DFT results

Compound	Symmetry	Case	Method	Result	experiment
Ba7CaLa16Cu4Pt4O40	P1	-	r2SCAN+U	density ρ 7.29 g/cm³; formation energy with respect to competing phases 22 meV per atom	-
Ti$_{2}$ZrGe	I$\bar{4}$, #82	-	DFT (r2SCAN)	density ρ 5.86 g/cm³; formation energy with respect to competing phases 137 meV per atom; energy of cohesion 5.21 eV atom⁻¹; total density of states (TDOS) at E$_{F}$ 0.82 per eV per atom	-
Al$_{2}$BaGe$_{2}$	I4/mmm, #139	-	DFT (r2SCAN)	density ρ 4.70 g/cm³; formation energy with respect to competing phases 10 meV per atom; energy of cohesion 3.88 eV atom⁻¹; total density of states (TDOS) at E$_{F}$ 0.18 per eV per atom	-
In3VO6	Ia-3	-	DFT (r2SCAN)	density ρ 6.57 g/cm³; formation energy with respect to competing phases 45 meV per atom; energy of cohesion 4.90 eV atom⁻¹	-
NaCl-type ThP	-	-	DFT (r2SCAN)	density ρ 8.64 g/cm³; formation energy with respect to competing phases -310 meV per atom; energy of cohesion 6.40 eV atom⁻¹; total density of states (TDOS) at E$_{F}$ 0.60 per eV per atom	density = 8.813 g/cm³ (X-ray), cohesive energy = 1270 kJ/mol (heats of formation)
Ce2ZrN3	Immm	-	DFT (r2SCAN)	density ρ 7.83 g/cm³; formation energy with respect to competing phases 51 meV per atom; energy of cohesion 6.42 eV atom⁻¹; total density of states (TDOS) at E$_{F}$ 0.71 per eV per atom	-
MgH$_{2}$Se$_{2}$O$_{6}$	P2$_{1}$/c, #14	-	r2SCAN+rVV10	density ρ 3.60 g/cm³; formation energy with respect to competing phases -2 meV per atom; energy of cohesion 4.00 eV atom⁻¹	-
BiHgTi$_{6}$	Pm$\bar{3}$, #200	-	DFT (r2SCAN)	density ρ 8.00 g/cm³; formation energy with respect to competing phases 16 meV per atom; energy of cohesion 4.01 eV atom⁻¹; total density of states (TDOS) at E$_{F}$ 1.17 per eV per atom	-
CuZr$_{2}$Mg	P4mm, #99	-	DFT (r2SCAN)	density ρ 5.63 g/cm³; formation energy with respect to competing phases 33 meV per atom; energy of cohesion 4.32 eV atom⁻¹; total density of states (TDOS) at E$_{F}$ 0.48 per eV per atom	-
BiW7(P2O7)8	P-1	-	r2SCAN+U	density ρ 4.50 g/cm³; formation energy with respect to competing phases 5 meV per atom	-
V$_{5}$As$_{3}$	Pnma, #62	-	r2SCAN+rVV10	density ρ 6.68 g/cm³; formation energy with respect to competing phases 47 meV per atom; energy of cohesion 4.80 eV atom⁻¹; total density of states (TDOS) at E$_{F}$ 0.28 per eV per atom	-
Ti$_{8}$RhAl$_{7}$N$_{16}$	P$\bar{1}$, #2	-	DFT (r2SCAN)	density ρ 5.16 g/cm³; formation energy with respect to competing phases 274 meV per atom; energy of cohesion 5.96 eV atom⁻¹; total density of states (TDOS) at E$_{F}$ 0.40 per eV per atom	-
Pd3Te2	Cmcm	-	DFT-PBEsol	density ρ 9.95 g/cm³; formation energy with respect to competing phases 39 meV per atom; total density of states (TDOS) at E$_{F}$ 0.55 per eV per atom	density = 9.87 g/cm³ (Rh3Te2 type, X-ray density, X-ray diffraction)
BiGa$_{4}$As$_{3}$	P$\bar{4}$3m, #215	-	r2SCAN+rVV10	density ρ 6.02 g/cm³; formation energy with respect to competing phases 57 meV per atom; energy of cohesion 3.26 eV atom⁻¹; total density of states (TDOS) at E$_{F}$ 0.00 per eV per atom	-
Cu3Mo2O9	Pnma	-	DFT (r2SCAN)	density ρ 4.51 g/cm³; formation energy with respect to competing phases 10 meV per atom; energy of cohesion 4.98 eV atom⁻¹	-
VTa$_{2}$C$_{2}$	R$\bar{3}$m, #166	-	DFT-PBEsol	density ρ 12.42 g/cm³; formation energy with respect to competing phases 69 meV per atom; total density of states (TDOS) at E$_{F}$ 0.34 per eV per atom	-
AgGeSiP3	Cc	-	DFT (r2SCAN)	density ρ 4.15 g/cm³; formation energy with respect to competing phases 24 meV per atom; energy of cohesion 3.68 eV atom⁻¹	-
Pd3Zn	I4/mmm	-	DFT (r2SCAN)	density ρ 10.99 g/cm³; formation energy with respect to competing phases 24 meV per atom; energy of cohesion 3.78 eV atom⁻¹; total density of states (TDOS) at E$_{F}$ 0.56 per eV per atom	-
PdMgDy	P$\bar{6}$2m, #189	-	DFT (r2SCAN)	density ρ 7.59 g/cm³; formation energy with respect to competing phases -14 meV per atom; total density of states (TDOS) at E$_{F}$ 0.80 per eV per atom	-
InAuSe$_{2}$	Ibam, #72	-	r2SCAN+rVV10	density ρ 7.38 g/cm³; formation energy with respect to competing phases 5 meV per atom; energy of cohesion 3.40 eV atom⁻¹	-
Sc$_{3}$AsSe$_{2}$	Immm, #71	-	r2SCAN+rVV10	density ρ 5.03 g/cm³; formation energy with respect to competing phases 5 meV per atom; energy of cohesion 5.33 eV atom⁻¹; total density of states (TDOS) at E$_{F}$ 0.48 per eV per atom	-
ScCsS$_{2}$	R$\bar{3}$m, #166	-	r2SCAN+rVV10	density ρ 3.94 g/cm³; formation energy with respect to competing phases -30 meV per atom; energy of cohesion 4.80 eV atom⁻¹	-
ZnLiKTe$_{2}$	I$\bar{4}$m2, #119	-	DFT (r2SCAN)	density ρ 4.24 g/cm³; formation energy with respect to competing phases -11 meV per atom; energy of cohesion 2.70 eV atom⁻¹	-
In$_{16}$HgCa$_{7}$O$_{32}$	P$\bar{4}$3m, #215	no spin	r2SCANh	density ρ 5.93 g/cm³	-